Simulation summary

shorted metal-ferroelectric-metal structure of Pca2_1 Hf₀.₅Zr₀.₅O₂(001) with Ti-terminated TiN(111) as top and bottom electrodes, 8 cation planes thick, ordered alloy, rock-salt TiN strained to fit the film, abrupt single-domain model, polarization counted from cubic fluorite, with Pt in place of the metal of the electrode's first plane at its top interface, at the bottom electrode / spin-polarized r2SCAN+rVV10 on geometries relaxed without spin (remark: the same calculation in r2SCAN+rVV10 missed its lab check; an electrode reconstructed; includes any change in the interface's bonding) / change in electron Schottky barrier height on polarization reversal (P away from minus toward the electrode) 0.58 eV
a shorted capacitor of polar (Pca21) Hf0.5Zr0.5O2 (111) between Ru(0001) electrodes, 6 cation planes thick, ordered alloy, hcp Ru strained to fit the film, abrupt single-domain model, polarization counted from cubic fluorite, with Zr in place of all the outermost cations at its top interface, at the bottom electrode / TASK on r2SCAN+rVV10 geometries (remark: the same calculation in r2SCAN+rVV10 missed its lab check; includes any change in the interface's bonding) / change in electron Schottky barrier height on polarization reversal (P away from minus toward the electrode) -0.21 eV
shorted capacitor of polar (Pca21) Hf0.5Zr0.5O2 (001) on Ti-ended TiN(111) and under Ta(110), 8 cation planes thick, ordered alloy, rock-salt TiN and bcc Ta strained to fit the film, abrupt single-domain model, polarization counted from cubic fluorite, at the top electrode / r2SCAN+rVV10 (remark: this method missed its lab check; includes any change in the interface's bonding) / change in electron Schottky barrier height on polarization reversal (P away from minus toward the electrode) -0.67 eV / λ_eff -0.054 Å
shorted metal-ferroelectric-metal structure of Pca2_1 Hf₀.₅Zr₀.₅O₂(001) with Ta-terminated TaN(111) as top and bottom electrodes, 8 cation planes thick, ordered alloy, rock-salt TaN strained to fit the film, abrupt single-domain model, polarization counted from cubic fluorite, with 1/2 O removed and 1/2 F added for each outermost cation at its top interface, at the bottom electrode / TASK on r2SCAN+rVV10 geometries (remark: the same calculation in r2SCAN+rVV10 missed its lab check; an electrode reconstructed; includes any change in the interface's bonding) / change in electron Schottky barrier height on polarization reversal (P away from minus toward the electrode) -0.99 eV
short-circuited Pt(111)/wurtzite Al₀.₆₇Sc₀.₃₃N(0001)/Pt(111) capacitor, 8 cation planes thick, ordered alloy with zigzag chains of the rarer cation, fcc Pt strained to fit the film, single domain, with In in place of all the outermost cations at its top interface, at the top electrode / PBEsol with a finer k-mesh on r2SCAN+rVV10 geometries (remark: the same calculation in r2SCAN+rVV10 missed its lab check; a band edge is near the Fermi level in r2SCAN+rVV10, so carriers may spill into the film; an interface reacted; includes any change in the interface's bonding) / change in electron Schottky barrier height on polarization reversal (P away from minus toward the electrode) -0.77 eV
wurtzite-structured Al₀.₈₆B₀.₁₄N(0001) thin film with tungsten-terminated WN(0001) top and bottom electrodes shorted together, 8 cation monolayers (ML), ordered zigzag-chain arrangement of the rarer cation, NiAs-type WN lattice-matched to the film by strain, one domain / LDA on r2SCAN+rVV10 geometries (remark: the same calculation in r2SCAN+rVV10 missed its lab check; the electrode is strained by up to 5.5%; an interface reacted; includes any change in the interface's bonding) / change in electron Schottky barrier height on polarization reversal (P away from minus toward the electrode) -0.27 eV
a shorted capacitor of wurtzite Al0.67Sc0.33N (0001) on W(110) and under Al(111), 8 cation planes thick, ordered alloy with zigzag chains of the rarer cation, bcc W and fcc Al strained to fit the film, abrupt single-domain model, at the bottom electrode / TASK on r2SCAN+rVV10 geometries (remark: the same calculation in r2SCAN+rVV10 missed its lab check; an electrode reconstructed; includes any change in the interface's bonding) / change in electron Schottky barrier height on polarization reversal (P away from minus toward the electrode) -0.61 eV
a shorted capacitor of polar (Pca21) Hf0.5Zr0.5O2 (001) between RuAl(110) electrodes, 8 cation planes thick, ordered alloy, CsCl-type RuAl strained to fit the film, abrupt single-domain model, polarization counted from cubic fluorite, with 1/2 O added and 1/2 H added for each outermost cation at its top interface, at the top electrode / LDA on r2SCAN+rVV10 geometries (remark: the same calculation in r2SCAN+rVV10 missed its lab check; includes any change in the interface's bonding) / change in electron Schottky barrier height on polarization reversal (P away from minus toward the electrode) -0.25 eV
slab of hexagonal wurtzite AlN(0001) in contact on both sides with the (0001) surface of short-circuited ruthenium electrodes, 8 cation planes thick, hcp Ru strained to fit the film, abrupt single-domain model, with 1 N added for each outermost cation at its top interface, at the bottom electrode / RPBE on r2SCAN+rVV10 geometries (remark: the same calculation in r2SCAN+rVV10 missed its lab check; includes any change in the interface's bonding) / change in electron Schottky barrier height on polarization reversal (P away from minus toward the electrode) -0.11 eV
short-circuited Pt(111)/HfO₂(001)/Pt(111) capacitor with a polar Pca2_1 film, thickness 8 cation planes, fcc-Pt strained in plane to the ferroelectric, atomically sharp interfaces, monodomain, polarization with respect to the cubic fluorite phase / TASK on r2SCAN+rVV10 geometries (remark: the same calculation in r2SCAN+rVV10 missed its lab check; the electrode is strained by up to 6.2%; an electrode reconstructed; includes any change in the interface's bonding) / change in electron Schottky barrier height on polarization reversal (P away from minus toward the electrode) -0.57 eV
short-circuited W(110)/Hf₀.₅Zr₀.₅O₂(001)/W(110) capacitor with a polar Pca2_1 film, 8 cation planes thick, ordered alloy, bcc W strained to fit the film, abrupt single-domain model, polarization counted from cubic fluorite, with 1 O removed for each outermost cation at its top interface, at the bottom electrode / TASK on r2SCAN+rVV10 geometries (remark: the same calculation in r2SCAN+rVV10 missed its lab check; includes any change in the interface's bonding) / change in electron Schottky barrier height on polarization reversal (P away from minus toward the electrode) -0.79 eV
short-circuited Ta(111)/wurtzite Al₀.₈₆Sc₀.₁₄N(0001)/Ta(111) capacitor, 8-cation-layer monodomain film, minority cations ordered in zigzag chains, sharp interfaces, bcc Ta electrodes strained to the film lattice / PBEsol on r2SCAN+rVV10 geometries (remark: the same calculation in r2SCAN+rVV10 missed its lab check; an electrode reconstructed; includes any change in the interface's bonding) / change in electron Schottky barrier height on polarization reversal (P away from minus toward the electrode) 0.10 eV
ferroelectric t-PbZr₀.₅Ti₀.₅O₃(001) (P4mm) between (001)-oriented platinum plates with no voltage across them, 16 cation planes thick, ending in (Zr,Ti)O2 below and PbO above, ordered alloy, fcc Pt strained to fit the film, abrupt single-domain model, at the bottom electrode / r2SCAN+rVV10 (remark: this method missed its lab check; includes any change in the interface's bonding) / change in electron Schottky barrier height on polarization reversal (P away from minus toward the electrode) 0.53 eV / λ_eff 0.030 Å
a shorted capacitor of polar (Pca21) ZrO2 (111) between Au(111) electrodes, 6 cation planes thick, fcc Au strained to fit the film, abrupt single-domain model, polarization counted from cubic fluorite / r2SCAN+rVV10 (remark: this method missed its lab check; the electrode is strained by up to 6.8%; an electrode reconstructed; includes any change in the interface's bonding) / change in electron Schottky barrier height on polarization reversal (P away from minus toward the electrode) 0.31 eV / λ_eff 0.051 Å
short-circuited Ru(0001)/ZrO₂(111)/Ru(0001) capacitor with a polar Pca2_1 film, 8 cation monolayers, misfit taken up by straining the hcp Ru, atomically abrupt interfaces, no domain walls, polarization referred to the cubic fluorite structure / RPBE on r2SCAN+rVV10 geometries (remark: the same calculation in r2SCAN+rVV10 missed its lab check; includes any change in the interface's bonding) / change in electron Schottky barrier height on polarization reversal (P away from minus toward the electrode) -0.23 eV
a shorted capacitor of wurtzite Al0.86B0.14N (0001) between Si-ended NiSi2(111) electrodes, 8 cation planes thick, ordered alloy with zigzag chains of the rarer cation, fluorite-type NiSi2 strained to fit the film, abrupt single-domain model / RPBE on r2SCAN+rVV10 geometries (remark: the same calculation in r2SCAN+rVV10 missed its lab check; the electrode is strained by up to 5.8%; an electrode reconstructed; includes any change in the interface's bonding) / change in electron Schottky barrier height on polarization reversal (P away from minus toward the electrode) -0.64 eV
tetragonal (P4mm) PbZr₀.₅Ti₀.₅O₃(001) sandwiched between LaO-terminated LaNiO₃(001) electrodes under short-circuit conditions, 17 cation layers thick, (Zr,Ti)O₂-terminated, ordered alloy, cubic perovskite LaNiO₃ electrodes strained to the film, abrupt single-domain model / r2SCAN+rVV10 (remark: this method missed its lab check; the electrode is strained by up to 5.1%; sensitive to spin; carriers spilled into the film in r2SCAN+rVV10, so barriers and fields reflect a pinned band edge, not the interface; includes any change in the interface's bonding) / change in electron Schottky barrier height on polarization reversal (P away from minus toward the electrode) 1.93 eV / λ_eff 0.130 Å
shorted MIM structure with TiC(001) plates and a (001)-oriented P4mm PbZr₀.₅Ti₀.₅O₃ insulator, 17 cation planes thick, ending in (Zr,Ti)O2, ordered alloy, rock-salt TiC strained to fit the film, abrupt single-domain model / RPBE on r2SCAN+rVV10 geometries (remark: the same calculation in r2SCAN+rVV10 missed its lab check; the electrode is strained by up to 7.7%; carriers spilled into the film in r2SCAN+rVV10, so barriers and fields reflect a pinned band edge, not the interface; includes any change in the interface's bonding) / change in electron Schottky barrier height on polarization reversal (P away from minus toward the electrode) 1.14 eV
short-circuited Ni(111)/wurtzite Al₀.₇₅Y₀.₂₅N(0001)/Ni(111) capacitor, sharp-interface monodomain model, 8 cation planes, ordered supercell with zigzag minority-cation chains, Ni (fcc, Fm-3m) strained to the film's in-plane cell / RPBE on r2SCAN+rVV10 geometries (remark: the same calculation in r2SCAN+rVV10 missed its lab check; includes any change in the interface's bonding) / change in electron Schottky barrier height on polarization reversal (P away from minus toward the electrode) -0.40 eV
shorted metal-ferroelectric-metal structure of Pca2_1 ZrO₂(001) with Ti-terminated TiN(111) as top and bottom electrodes, 8 cation planes thick, rock-salt TiN strained to fit the film, abrupt single-domain model, polarization counted from cubic fluorite, with 1/2 O added for each outermost cation at its top interface, at the bottom electrode / r2SCAN+rVV10 (remark: this method missed its lab check; a band edge is near the Fermi level in r2SCAN+rVV10, so carriers may spill into the film; electrons in the film probably pin an interface's barrier; includes any change in the interface's bonding) / change in electron Schottky barrier height on polarization reversal (P away from minus toward the electrode) 0.66 eV
slab of Pca2_1 Hf₀.₅Zr₀.₅O₂(111) in contact on both sides with the (111) surface of short-circuited platinum electrodes, 6 cation planes thick, ordered alloy, fcc Pt strained to fit the film, abrupt single-domain model, polarization counted from cubic fluorite, with 1/2 N added for each outermost cation at its top interface, at the bottom electrode / PBEsol on r2SCAN+rVV10 geometries (remark: the same calculation in r2SCAN+rVV10 missed its lab check; an electrode reconstructed; includes any change in the interface's bonding) / change in electron Schottky barrier height on polarization reversal (P away from minus toward the electrode) -0.02 eV
zero-bias junction of w-Ga₀.₆₇Sc₀.₃₃N(0001) with Si-terminated CoSi₂(111) on both sides, 8 cation planes, ordered alloy, rarer cation in zigzag chains, CoSi₂ (fluorite structure) strained to fit, abrupt single-domain slab / PBEsol with a finer k-mesh on r2SCAN+rVV10 geometries (remark: the same calculation in r2SCAN+rVV10 missed its lab check; includes any change in the interface's bonding) / change in electron Schottky barrier height on polarization reversal (P away from minus toward the electrode) -0.57 eV
short-circuited Pt(111)/wurtzite AlN(0001)/Pt(111) capacitor, 8 cation planes thick, fcc Pt strained to fit the film, abrupt single-domain model, with 1 N removed and 1 O added for each outermost cation at its top interface, at the top electrode / TASK on r2SCAN+rVV10 geometries (remark: the same calculation in r2SCAN+rVV10 missed its lab check; an electrode reconstructed; includes any change in the interface's bonding) / change in electron Schottky barrier height on polarization reversal (P away from minus toward the electrode) 2.34 eV
short-circuited Ru(0001)/HfO₂(111)/Ru(0001) capacitor with a polar Pca2_1 film, 6 cation planes thick, hcp Ru strained to fit the film, abrupt single-domain model, polarization counted from cubic fluorite, with 1/2 O removed and 1/2 N added for each outermost cation at its top interface, at the bottom electrode / r2SCAN+rVV10 (remark: this method missed its lab check; includes any change in the interface's bonding) / change in electron Schottky barrier height on polarization reversal (P away from minus toward the electrode) -0.30 eV / λ_eff -0.040 Å
wurtzite-structured Al₀.₈₆B₀.₁₄N(0001) thin film with nitrogen-terminated MoN(0001) top and bottom electrodes shorted together, t = 8 cation layers, ordered zigzag chains of minority cations, MoN (NiAs type) strained to film, monodomain, abrupt interfaces / r2SCAN+rVV10 (remark: this method missed its lab check; the electrode is strained by up to 6.4%; an electrode reconstructed; sensitive to spin; includes any change in the interface's bonding) / change in electron Schottky barrier height on polarization reversal (P away from minus toward the electrode) 1.52 eV / λ_eff 0.052 Å
a shorted capacitor of polar (Pca21) ZrO2 (001) between W(110) electrodes, 8 cation planes thick, bcc W strained to fit the film, abrupt single-domain model, polarization counted from cubic fluorite, with 1/2 O removed and 1/2 F added for each outermost cation at its top interface, at the bottom electrode / LDA on r2SCAN+rVV10 geometries (remark: the same calculation in r2SCAN+rVV10 missed its lab check; includes any change in the interface's bonding) / change in electron Schottky barrier height on polarization reversal (P away from minus toward the electrode) -0.31 eV
(0001)-oriented wurtzite ZnO between short-circuited (110)-oriented NiAl electrodes, 8 cation planes in the film, lattice mismatch taken up by straining the CsCl-type NiAl, sharp-interface monodomain model / RPBE on r2SCAN+rVV10 geometries (remark: the same calculation in r2SCAN+rVV10 missed its lab check; carriers spilled into the film in r2SCAN+rVV10, so barriers and fields reflect a pinned band edge, not the interface; includes any change in the interface's bonding) / change in electron Schottky barrier height on polarization reversal (P away from minus toward the electrode) -0.98 eV
a shorted capacitor of polar (Pca21) Hf0.5Zr0.5O2 (001) between Mo(110) electrodes, 8 cation planes thick, ordered alloy, bcc Mo strained to fit the film, single domain, polarization counted from cubic fluorite, with In in place of all the outermost cations and 1/2 O removed for each outermost cation at its top interface, at the bottom electrode / LDA on r2SCAN+rVV10 geometries (remark: the same calculation in r2SCAN+rVV10 missed its lab check; an interface reacted; includes any change in the interface's bonding) / change in electron Schottky barrier height on polarization reversal (P away from minus toward the electrode) 0.29 eV
shorted capacitor of wurtzite Al0.67Sc0.33N (0001) on Al(111) and under Ru(0001), 8 cation planes thick, ordered alloy with zigzag chains of the rarer cation, fcc Al and hcp Ru strained to fit the film, abrupt single-domain model, at the top electrode / PBEsol on r2SCAN+rVV10 geometries (remark: the same calculation in r2SCAN+rVV10 missed its lab check; an electrode reconstructed; includes any change in the interface's bonding) / change in electron Schottky barrier height on polarization reversal (P away from minus toward the electrode) -0.51 eV
slab of Pca2_1 Hf₀.₅Zr₀.₅O₂(111) in contact on both sides with the (111) surface of short-circuited iridium electrodes, 6 cation planes thick, ordered alloy, fcc Ir strained to fit the film, abrupt single-domain model, polarization counted from cubic fluorite, with 1/2 H added for each outermost cation at its top interface, at the top electrode / PBEsol on r2SCAN+rVV10 geometries (remark: the same calculation in r2SCAN+rVV10 missed its lab check; includes any change in the interface's bonding) / change in electron Schottky barrier height on polarization reversal (P away from minus toward the electrode) 0.16 eV
short-circuited Ni(111)/wurtzite ZnO(0001)/Ni(111) capacitor, 8 cation layers thick, fcc Ni strained to match the film, abrupt interfaces, single domain / LDA on r2SCAN+rVV10 geometries (remark: the same calculation in r2SCAN+rVV10 missed its lab check; a band edge is near the Fermi level in r2SCAN+rVV10, so carriers may spill into the film; includes any change in the interface's bonding) / change in electron Schottky barrier height on polarization reversal (P away from minus toward the electrode) -0.65 eV
zero-bias junction of w-Zn₀.₆₇Mg₀.₃₃O(0001) with Al-terminated RhAl(001) on both sides, 8 cation monolayers (ML), ordered zigzag-chain arrangement of the rarer cation, CsCl-type RhAl lattice-matched to the film by strain, one domain / r2SCAN+rVV10 (remark: this method missed its lab check; the electrode is strained by up to 5.8%; an interface reacted; a band edge is near the Fermi level in r2SCAN+rVV10, so carriers may spill into the film; includes any change in the interface's bonding) / change in electron Schottky barrier height on polarization reversal (P away from minus toward the electrode) -0.60 eV / λ_eff -0.031 Å